Computed values

* VRh2Pt [P4/mmm, #123]: HSEsol (remark: doubtful: the average over energy may be far from the value at the Fermi level itself, and can even change the other way) DOS near EF (about ±0.2 eV) 0.591 states/eV per atom